First-principles data

## 3R-MoS2 in R3m, La on Mo's site
r2SCAN+rVV10 results
remark: this charge state isn't settled
d_min(La–S), q = -1: 2.68 Å
displacement of La from the lattice site in charge state -1: 0.01 Å